DFT results

formula  symmetry  system  functional  workfunction [eV]
Hf8ON2  #12  (11-1) surface plane  r2SCAN meta-GGA  3.46
La3Al2  Immm  (013) surface  r2SCAN meta-GGA  2.93
SrPt2As2  P21/c  (10-1) surface  r²SCAN+rVV10  4.16
EuIr2Si2  #139  (001) surface plane  r2SCAN meta-GGA  2.39
Zr3Bi  #82  (110) surface plane  r2SCAN meta-GGA  3.45
WRh6Sn  #123  (112) surface plane  r2SCAN meta-GGA  4.84
Ti4C3O  #166  (01-18) surface plane  r2SCAN meta-GGA  3.43
HfNb2Mo  #225  (211) surface plane  r2SCAN meta-GGA  3.77
SrRhBi2  #63  (010) surface plane  r²SCAN+rVV10  2.75
Sc3Rh4Hg  #166  (0001) surface plane  r2SCAN meta-GGA  4.23
Zr2Ge  I4/mcm  (101) surface  r2SCAN meta-GGA  3.36
ScHfSb  #129  (001) surface plane  r²SCAN+rVV10  2.90
CuAsTe  #62  (100) surface plane  r²SCAN+rVV10  4.46
Zr2Ir3In2  #160  (11-20) surface plane  r2SCAN meta-GGA  4.22
AlTi2O5  C2/m  (101) surface  r2SCAN meta-GGA  3.51
PrZnGa  P63/mmc  (11-24) surface  r2SCAN meta-GGA  3.47